Calculated properties

Within r2SCAN, alpha-SrAl2O4 is found to have an electronic permittivity of 2.75, a lowest optical vibration at Γ of 71 cm⁻¹ and a highest vibration at Γ, with the longitudinal shift of 938 cm⁻¹.